[RPBE on rescaled rev-vdW-DF2 geometries] H_Si defect 4.6 Å beneath the Si/Ti-terminated (131) surface of C54 TiSi2, axes a < b < c, H sits at the side of the vacancy, whose formation is included (remark: the same calculation in rev-vdW-DF2 missed its lab check on pure metals): substitutional formation energy of H on the Si site relative to ½ H2(g) and bulk Si = 2.19 eV
[rev-vdW-DF2] In substituted for one Ti atom 2.2 Å below the TiN(100) surface (remark: this method missed its lab check on pure metals): substitution energy of In for Ti (In referenced to gas-phase InH3 minus 3/2 H2, Ti to solid Ti) = 4.36 eV, energy change on moving the impurity to this site from an equivalent site 4.2 Å below the surface = 0.18 eV
[rev-vdW-DF2] Ag in place of one Si atom 2.1 Å below the Sc-terminated ScSi(010) surface, axes c < a < b (remark: this method missed its lab check on pure metals): substitution energy of Ag for Si relative to bulk Ag and bulk Si = 1.58 eV, energy change on moving the impurity to this site from an equivalent site 5.4 Å below the surface = -0.20 eV
[DFT (r2SCAN)] substitutional Pd on the Ta site in amorphous TaB2, averaged over sites (remark: not checked against measurements; a learned potential made the glass): E_sub (vs. bulk Pd and bulk Ta) = 1.76 eV
[BEEF-vdW on rescaled rev-vdW-DF2 geometries] Ag in place of one Mo atom in the top plane of the Mo(111) surface (remark: the same calculation in rev-vdW-DF2 missed its lab check on pure metals): substitution energy of Ag for Mo relative to bulk Ag and bulk Mo = -0.26 eV, energy change on moving the impurity to this site from an equivalent site 5.2 Å below the surface = -2.59 eV
[r2SCAN+rVV10 on rescaled rev-vdW-DF2 geometries] As substituting for one Ru atom at a depth of 0.3 Å in Ru(10-11) (remark: the same calculation in rev-vdW-DF2 missed its lab check on pure metals): substitution energy of As for Ru (As referenced to gas-phase AsH3 minus 3/2 H2, Ru to solid Ru) = -2.11 eV, energy change on moving the impurity to this site from an equivalent site 4.4 Å below the surface = -2.25 eV
[BEEF-vdW on rescaled rev-vdW-DF2 geometries] Nb substituting for one Pt atom at a depth of 2.3 Å in Pt(111) (remark: the same calculation in rev-vdW-DF2 missed its lab check on pure metals): substitution energy of Nb for Pt relative to bulk Nb and bulk Pt = -3.54 eV, energy change on moving the impurity to this site from an equivalent site 4.6 Å below the surface = -0.27 eV
[r2SCAN+rVV10 on rescaled rev-vdW-DF2 geometries] Sb in place of one Ti atom 0.4 Å below the Si/Ti-terminated TiSi(210) surface, axes b < c < a, Sb relaxes off the site (remark: the same calculation in rev-vdW-DF2 missed its lab check on pure metals): substitution energy of Sb for Ti (Sb referenced to gas-phase SbH3 minus 3/2 H2, Ti to solid Ti) = 0.80 eV, energy change on moving the impurity to this site from an equivalent site 5.1 Å below the surface = -3.23 eV
[BEEF-vdW on rescaled rev-vdW-DF2 geometries] Zn substituting for one Cu atom at a depth of 5.4 Å in Cu(100) (remark: the same calculation in rev-vdW-DF2 missed its lab check on pure metals): substitution energy of Zn for Cu relative to bulk Zn and bulk Cu = -0.24 eV
[rev-vdW-DF2] Zr-for-Si substitution at one site in the top plane of the Si-terminated MnP-type RhSi(011) surface, b < a < c setting (remark: this method missed its lab check on pure metals): substitution energy of Zr for Si relative to bulk Zr and bulk Si = 0.31 eV
[RPBE on rescaled rev-vdW-DF2 geometries] substitutional Br on one Al site 5.7 Å below the Al-terminated NiAl(100) surface (remark: the same calculation in rev-vdW-DF2 missed its lab check on pure metals; the clean slab may be magnetic): E_sub (Br from HBr(g) − ½H2(g), Al to Al(s)) = 4.91 eV
[PBEsol on r2SCAN geometries] substitutional Be on the Ti site in amorphous TiN, averaged over sites (remark: not checked against measurements; a learned potential made the glass): E_sub (vs. bulk Be and bulk Ti) = 1.91 eV
[PBEsol on r2SCAN geometries] substitutional V on the Ta site in amorphous Ta40W35Si25, averaged over sites (remark: not checked against measurements; a learned potential made the glass; only 2 sites gave a value): E_sub (vs. bulk V and bulk Ta) = 0.03 eV
[RPBE on rescaled rev-vdW-DF2 geometries] NiSi(010) slab with one Ir atom substituted at the Ni site 3.3 Å below its Ni/Si-terminated surface, b < a < c setting (remark: the same calculation in rev-vdW-DF2 missed its lab check on pure metals): substitution energy of Ir for Ni relative to solid Ir and ferromagnetic bulk Ni = -0.42 eV, energy change on moving the impurity to this site from an equivalent site 5.0 Å below the surface = -0.01 eV
[RPBE on rescaled rev-vdW-DF2 geometries] S substituting for one Ti atom at a depth of 3.8 Å in Si/Ti-terminated Ti5Si3(0001) (remark: the same calculation in rev-vdW-DF2 missed its lab check on pure metals): formation energy of substitutional S on the Ti site relative to H2S(g) − H2(g) and Ti(s) = 2.91 eV
[rev-vdW-DF2] N-terminated ε-TaN(10-11) with one Ta atom 3.7 Å below the surface replaced by Zr (remark: this method missed its lab check on pure metals): substitution energy of Zr for Ta relative to bulk Zr and bulk Ta = -1.09 eV